Simulation summary

AlGa2PAs2(100) [#119], 4.0 Å thick
functional: GGA-PBEsol
E_vac − E_VBM: 5.43 eV

GeSb2Se2Te2 [#160], atomically thin sheet, number of layers: 2
functional: HSE
remark: doubtful
E_vac − E_VBM: 4.83 eV

zinc-blende SnGe(110), 11.0 Å slab, dangling bonds saturated with H
functional: PW91
E_vac − E_VBM: 4.54 eV

half-Heusler titanium cobalt antimonide(110), 12.5 Å thick
functional: GGA-PBE
E_vac − E_VBM: 4.32 eV

α-stannous oxide [#129], atomically thin sheet, number of layers: 2
functional: r²SCAN+rVV10
E_vac − E_VBM: 4.74 eV
experiment: SnO (P4/nmm): ionisation energy = 4.65 eV (film, p-type, measured in air, photoelectron spectroscopy in air)

titanium orthosilicate(100) [#65], 6.3 Å thick
functional: BLYP
E_vac − E_VBM: 7.50 eV

corundum-type indium sesquioxide(0001) [#167], 4.8 Å thick
functional: DFT-LDA
E_vac − E_VBM: 6.03 eV
experiment: In2O3 (Ia-3): ionisation energy = 8.15 eV

2H-tungsten telluride, atomically thin sheet, number of layers: 2
functional: vdW-DF-cx
E_vac − E_VBM: 4.79 eV

galena (lead sulphide) [#225], (001) surface, 12.0 Å thick
functional: HSE
E_vac − E_VBM: 4.91 eV
experiment: PbS (Fm-3m): ionisation energy = 5 eV (photoemission threshold)

Cs2Se3(100) [#36], 4.1 Å thick
functional: GGA-PBEsol
E_vac − E_VBM: 4.42 eV

rutile stannic oxide(001) [#136], 6.4 Å thick
functional: HSE06@PBE
E_vac − E_VBM: 8.33 eV
experiment: SnO2 (P42/mnm): ionisation energy = 8.6 eV

molybdomenite (lead selenite), (001) surface, 19.2 Å thick
functional: GGA-PBE
remark: doubtful: the cells may differ in a second way, such as a distortion that only some of them made, so their differences needn't come from the stated change
E_vac − E_VBM: 5.76 eV

half-Heusler NiHfSi(110), 8.1 Å thick
functional: rev-vdW-DF2
E_vac − E_VBM: 4.20 eV

Sc2Ge2S5 [#164], atomically thin sheet, 1-layer
functional: rev-vdW-DF2
E_vac − E_VBM: 6.29 eV

NaCl-type lithium iodide(001), 8.9 Å thick
functional: LAK
E_vac − E_VBM: 6.30 eV
experiment: LiI (Fm-3m): ionisation energy = 7.3 eV (photoemission threshold)

HZO(010) [#7], 5.0 Å thick
functional: DFT-LDA
E_vac − E_VBM: 7.38 eV

wurtzite SiGe(11-20), 9.9 Å slab, dangling bonds saturated with H
functional: MS2
E_vac − E_VBM: 4.87 eV

lead(IV) sulfide(100) [#140], 12.1 Å thick
functional: GGA-PBE
E_vac − E_VBM: 4.68 eV

sinoite (disilicon dinitride oxide), (110) surface, 14.2 Å thick
functional: PBE+D2
E_vac − E_VBM: 6.69 eV

BiSbTe3, atomically thin sheet
functional: SCAN
E_vac − E_VBM: 5.32 eV

Sn3PbO4 [#38], atomically thin sheet, 1-layer
functional: DFT-LDA
remark: doubtful
E_vac − E_VBM: 5.32 eV

Ge2STe(010) [#8], 8.1 Å thick
functional: revPBE
E_vac − E_VBM: 4.78 eV

RbLaF4 [R-3m], (11-20) surface, 4.2 Å film
functional: PBEsol+D3(BJ)
E_vac − E_VBM: 7.03 eV

GeSiO4 [P21], (001) surface, 7.1 Å film
functional: optB88-vdW
E_vac − E_VBM: 8.28 eV